Q: What does r2SCAN+rVV10 give for the band of the rock of SiH2 bonded to Ge and Si (mixed with the motion of the slab's own bonds; one mode per cell) at the reacting site before the step SiH2* → SiH* + H* (bridging neighbouring atoms of two dimers in one row (Si and Ge)) on otherwise bare Si(001)-2×1 (slab model with a cell area of 2.4 nm²) (remark: not checked against measurements)?
A: The infrared intensity per cell for polarization perpendicular to the surface is 0.5 km/mol.

Q: What does PBEsol give for the band of the O-H stretch of OH bonded to Hf (one mode per cell) at the reacting site before the step O-H* + RuCp2 → O-Ru(C5H5)* + CpH on hydroxylated monoclinic HfO2(-111) with terminal and bridging OH densities of 2.3 and 2.3 nm⁻² respectively (slab model with a cell area of 1.3 nm²) (remark: not checked against measurements)?
A: The infrared intensity per cell for polarization perpendicular to the surface is 8.1 km/mol.